Calculated properties

DFT-LDA gives orthorhombic ordered Sn$_{0.2}$Si$_{0.8}$C in Imm2 (remark: doubtful: it includes the strain energy of another functional's geometry) a formation energy of 0.00 eV/atom. HSE06@PBE gives the (10$\bar{1}$0) trigonal Li$_2$HfF$_6$ surface in P$\bar{3}$1m (4.3 Å thick film) an ionization potential of 10.47 eV. DFT (PBE) gives a Bi substitutional on Pb (next to 1 Se and 5 Te) in tetragonal Pb$_3$SnSeTe$_3$ in P4/mmm (1 of 12 replaced) a calculated gap between filled and empty levels of 0.000 eV. MACE-MPA-0+D3(BJ) (machine-learned potential) predicts that a Mg substitutional on Al (site 2 of 2) in rhombohedral ordered In$_{0.5}$Ga$_{0.5}$AlO$_3$ in R3 (1 of 8 replaced) has a substitution energy of 2.01 eV. DFT (PBEsol) gives Pb substituting for Sc in a sheet of GeSc2Te4 (1 in 8) (remark: doubtful: the moment doesn't fit the electron count, so bands are partly filled on this k-mesh) a net spin moment of the cell of 0.552 μB and a largest spin moment on one atom of 0.054 μB. DFT (PBEsol) gives the (010) surface of Ta3CN2 in Amm2 (4.5 Å film) a surface energy of 3.84 J/m2. PBE+D3(BJ) predicts that monoclinic CuNi$_3$I$_8$ in C2/m has a calculated band gap of 0.00 eV. DFT (PBE) predicts that the (11-20) surface of MgZn3O4 in P3m1 (6.6 Å film) has an electron affinity of 4.15 eV. DFT-LDA predicts that an O substitutional on F (1-fold site) in a sheet of VF$_4$ (O doping level: 12.5%) (remark: doubtful) has an electron affinity of 7.54 eV. rVV10 gives a sheet of TiSTe in P3m1 (1 layer) a cleavage energy of 0.41 J/m2. HSE06@PBE gives the (0001) β-Ge$_3$N$_4$ surface (6.2 Å thick film) an ionization potential of 7.03 eV. MACE-MPA-0 (machine-learned potential) gives the (100) Cu2Sb-type MnAlGe surface (9.6 Å thick film) a surface energy of 1.42 J/m2. DFT (PBEsol) predicts that the (001) rutile-type CrO$_2$ surface (7.2 Å thick film) has a density of states within about 0.2 eV of the Fermi level of 0.167 states/eV per atom, a spin polarisation near the Fermi level of 83.05 % and a largest spin moment on one atom of 2.609 μB. PBE+D3(BJ) predicts that a neutral Te vacancy defect (next to 3 Mo) in trigonal ordered Mo$_{0.5}$W$_{0.5}$STe in P3m1 (relative to the pure elements, supercell of 24 atoms) has a formation energy of 2.36 eV. DFT (r2SCAN) predicts that trigonal TiVMo$_6$N$_8$ in P$\bar{3}$m1 (remark: doubtful: it includes the strain energy of another functional's geometry) has a formation energy of -0.75 eV/atom. DFT (r2SCAN) predicts that the (110) zinc blende NbN surface (10.1 Å thick film) has a work function of 4.20 eV. Experimentally, NbN (phase not stated) has a work function of 3.92 eV.